Computed values

Crystal & System & Theory & Remark & Result \\
\hline
clean (110) facet of Cu & HfCl4 adsorbed on a full inhibitor layer of (dimethylamino)trimethylsilane (bound by SiMe3(NMe2) → SiC5H14N* + ½ H2; 1.9 per nm²), less one molecule per cell,, supercell area of 1.08 nm² & transition-state theory on optB88-vdW//r2SCAN+rVV10 & not checked against measurements; the inhibitors move aside, over an unknown barrier; with estimated vibrations & Arrhenius activation energy Ea,des for desorption of the intact molecule, T = 250 °C 1.79 eV; log10 of the rate constant for non-dissociative desorption in s⁻¹ at 150 °C -4.0; log10 of the rate constant for non-dissociative desorption in s⁻¹ at 250 °C 0.1; log10 of the rate constant for non-dissociative desorption in s⁻¹ at 350 °C 2.9 \\
a-HfO₂ surface covered with fluorine at 6.7 atoms/nm² & reaction MoO2Cl2 → MoO2Cl* + Cl* at a full inhibitor layer of butanethiol (bound by BuSH + F* → C4H9S* + HF; 4.2 per nm²), less one molecule per cell,, supercell area of 1.19 nm² & HSE06-D3(BJ)//r2SCAN+rVV10 & not checked against measurements; one patch of a glass that a learned potential made; other bonds change too; the slab has a lower form & adsorbed-product state energy with respect to the isolated reactants -1.11 eV \\
TiN(111), with a full layer of O in the places of the next N, and H on one O in three & reaction O-H* + Ru(cymene)(chd) → O-Ru(chd)(cymene·H)* (Ru(cymene)(chd) = (1,3-cyclohexadiene)(p-cymene)ruthenium), 0.93 nm² cell & r2SCAN+rVV10 & this method missed its lab check on barriers; from a constrained structure, not a true saddle & ETS relative to the separated reactants 0.00 eV \\
amorphous Si₃N₄ surface with 4.3 NH₂ nm⁻² and 4.3 NH nm⁻² & H2O adsorbed on a full inhibitor layer of 1,2,4-triazole (bound by triazole + NH2* → C2H2N3* + NH3; 3.4 per nm²), supercell area of 1.16 nm² & transition-state theory on HSE06-D3(BJ)//r2SCAN+rVV10 & r2SCAN+rVV10 missed its lab check on layers' densities and losses; one patch of a glass that a learned potential made; the slab has a lower form & Arrhenius activation energy Ea,des for desorption of the intact molecule, T = 250 °C 0.57 eV; log10 of the rate constant for non-dissociative desorption in s⁻¹ at 150 °C 9.7; log10 of the rate constant for non-dissociative desorption in s⁻¹ at 250 °C 11.1; log10 of the rate constant for non-dissociative desorption in s⁻¹ at 350 °C 11.9; log10 of the rate constant for non-dissociative desorption in s⁻¹ at 450 °C 12.5 \\
clean (110) facet of W & reaction MoCl5 → MoCl4* + Cl* at a full inhibitor layer of phenylphosphonic acid (bound by PhPO3H2 → PC6H6O3* + ½ H2; 2.0 per nm²), lateral cell area 1.48 nm², under 10 Pa of gas & transition-state theory on r2SCAN+rVV10 & not checked against measurements; from a constrained structure, not a true saddle; the adsorbed precursor is ionized, so this holds only at about one per cell; with estimated vibrations & log10 of the attempt frequency for reaction from the adsorbed state in s⁻¹ at 400 °C 11.4; log10 of the rate constant from the adsorbed state in s⁻¹ at 400 °C -7.2 \\
Si₀.₅Ge₀.₅(100) surface with each dimer's Si bearing OH and its Ge bearing H, on alternate sides of the dimer row & reaction Ge-H* + MoOCl4 → Ge-MoOCl3* + HCl, lateral cell area 1.22 nm², under 10 Pa of gas & transition-state theory on optB88-vdW//r2SCAN+rVV10 & r2SCAN+rVV10 missed its lab check on sticking probabilities; an electron probably moves on adsorption; one random arrangement of the alloy; with estimated vibrations & log10 of the rate constant from the adsorbed state in s⁻¹ at 250 °C 3.7 \\
bare Ru(10-10) & reaction C5H14NSi* → CH2* + C4H12NSi* at a full inhibitor layer of (dimethylamino)trimethylsilane (bound by SiMe3(NMe2) → SiC5H14N* + ½ H2; 2.2 per nm²), 0.92 nm² cell & transition-state theory on optB88-vdW//r2SCAN+rVV10 & r2SCAN+rVV10 missed its lab check on layers' densities and losses; its electronic state is in doubt; r2SCAN+rVV10's magnetism here may be an artefact; the products may lie far above their lowest places; with estimated vibrations & log10(k_rev/s⁻¹) at 250 °C 8.1 \\
hydroxylated wurtzite ZnO(0001) (5.6 bridging OH/nm²) & reaction [C4H9S]* + HfCl4 → Cl* + [C4H9S]HfCl3* at a full inhibitor layer of butanethiol (bound by BuSH + OH* → C4H9S* + H2O; 5.5 per nm²), lateral cell area 1.44 nm², under 10 Pa of gas & transition-state theory on optB88-vdW//r2SCAN+rVV10 & not checked against measurements; from a constrained structure, not a true saddle; in the adsorbed product the ligand only bridges to the surface; other bonds change too; the polar slab has an unscreened field; the product can fall back, so it assumes a further step that takes 1 s; the top may be a constrained point on the way into the layer; the top of the way in, as none of the reaction's own was located; with estimated vibrations & base-10 logarithm of the per-site net rate in s⁻¹ at 150 °C, assuming no competing reactions -25.4; base-10 logarithm of the per-site net rate in s⁻¹ at 250 °C, assuming no competing reactions -21.9; base-10 logarithm of the per-site net rate in s⁻¹ at 350 °C, assuming no competing reactions -20.5 \\
amorphous Al2O3 with 7.2 F per nm² & reaction Mo(PhEt)2 → Mo(PhEt)* + PhEt (Mo(PhEt)2 = bis(ethylbenzene)molybdenum), 2.22 nm² cell, gas at 10 Pa & transition-state theory on HSE06-D3(BJ)//r2SCAN+rVV10 & r2SCAN+rVV10 missed its lab check on sticking probabilities; a higher saddle may lie on the way; a lower path may exist; its electronic state is in doubt; one patch of a glass that a learned potential made; the saddle covers only part of the step; the slab has a lower form & Ea(from adsorbed state, 250 °C) in the Arrhenius rate law 2.55 eV; log10 of the rate constant from the adsorbed state in s⁻¹ at 250 °C -10.9; log10(k_rev/s⁻¹) at 250 °C 10.9 \\
bare Pt(111) & reaction Hf(MeCp)2Me(OMe) → C14H19HfO* + H* (by C-H scission; Hf(MeCp)2Me(OMe) = methoxo(methyl)bis(methylcyclopentadienyl)hafnium), 1.07 nm² cell, gas at 10 Pa & transition-state theory on r2SCAN+rVV10 & this method missed its lab check on sticking probabilities; assumes that the H is carried off; its electronic state is in doubt; with estimated vibrations & base-10 logarithm of the per-site net rate in s⁻¹ at 150 °C, assuming no competing reactions 4.0; base-10 logarithm of the per-site net rate in s⁻¹ at 250 °C, assuming no competing reactions 4.1; base-10 logarithm of the per-site net rate in s⁻¹ at 350 °C, assuming no competing reactions 4.0; base-10 logarithm of the per-site net rate in s⁻¹ at 450 °C, assuming no competing reactions 4.0 \\
bare Rh(111) & reaction [C4H9S]* + Ru(EtCp)2 → EtCp* + [C4H9S]Ru(EtCp) (Ru(EtCp)2 = bis(ethylcyclopentadienyl)ruthenium) at a full inhibitor layer of butanethiol (bound by BuSH → C4H9S* + ½ H2; 7.0 per nm²), less one molecule per cell,, 0.99 nm² cell, gas at 10 Pa & transition-state theory on optB88-vdW//r2SCAN+rVV10 & not checked against measurements; an inhibitor lifts off the surface, over an unknown barrier; from a constrained structure, not a true saddle; its electronic state is in doubt; r2SCAN+rVV10's magnetism here may be an artefact; the reference layer relaxed to a lower form; with estimated vibrations & log10 of the rate constant from the adsorbed state in s⁻¹ at 250 °C -55.0 \\
amorphous MoO3 with 4.1 OH per nm² (a model of molybdenum's native oxide) & reaction Mo(C6H6)2 → Mo(C6H6)* + C6H6, 1.46 nm² cell, gas at 10 Pa & transition-state theory on HSE06-D3(BJ)//r2SCAN+rVV10 & r2SCAN+rVV10 missed its lab check on sticking probabilities; a higher saddle may lie on the way; a lower path may exist; a structure isn't fully relaxed; from a constrained structure, not a true saddle; its electronic state is in doubt; one patch of a glass that a learned potential made; other bonds change too; the path was followed in a higher electronic state; with estimated vibrations & base-10 logarithm of the per-site net rate in s⁻¹ at 150 °C, assuming no competing reactions 0.2; base-10 logarithm of the per-site net rate in s⁻¹ at 250 °C, assuming no competing reactions 3.0; base-10 logarithm of the per-site net rate in s⁻¹ at 350 °C, assuming no competing reactions 4.1; base-10 logarithm of the per-site net rate in s⁻¹ at 450 °C, assuming no competing reactions 4.1 \\
clean C54-TiSi₂(001) & reaction Ru(PhEt)(Et-chd) → Ru(PhEt)* + Et-chd* (with further changes of bonds; Ru(PhEt)(Et-chd) = (1-ethyl-1,4-cyclohexadiene)(ethylbenzene)ruthenium), supercell area of 1.57 nm² & optB88-vdW//r2SCAN+rVV10 & r2SCAN+rVV10 missed its lab check on barriers; a higher saddle may lie on the way; crowded by its periodic images; other bonds change too; the saddle may be that of another motion; the slab has a lower form & ETS relative to the separated reactants -2.89 eV \\
alpha-cristobalite SiO₂(101) with 4.9 surface OCH₃ sites/nm² & reaction OMe* + MoOCl4 → Cl* + MoOCl3(OMe), supercell area of 1.63 nm² & r2SCAN+rVV10 & this method missed its lab check on barriers & ETS − EIS, with the adsorbed state as initial state (IS) 1.37 eV; ETS relative to the separated reactants 0.64 eV \\
disordered RuO₂/Ru(0001) with 3.8 OH nm⁻², a stand-in for ruthenium's native oxide & reaction [C4H12NSi]* + Ru(EtCp)2 → EtCp* + [C4H12NSi]Ru(EtCp)* (Ru(EtCp)2 = bis(ethylcyclopentadienyl)ruthenium) at a full inhibitor layer of bis(dimethylamino)dimethylsilane (bound by SiMe2(NMe2)2 + H* → SiC4H12N* + C2H7N; 1.9 per nm²), less one molecule per cell,, supercell area of 1.57 nm² & r2SCAN+rVV10 & not checked against measurements; a structure isn't fully relaxed; from a constrained structure, not a true saddle; one patch of a glass that a learned potential made & ETS relative to the separated reactants 4.23 eV \\
Mo(110) with a (2×1) array of threefold-coordinated O adatoms at a coverage of 0.5 ML & MoO2Cl2 adsorbed, lateral cell area 1.12 nm², under 10 Pa of gas & transition-state theory on rev-vdW-DF2//r2SCAN+rVV10 & not checked against measurements; a bond of the adsorbed molecule is much longer than in the gas & log10(θ) at adsorption-desorption equilibrium for the intact molecule, 250 °C, reactions ignored 0.0 \\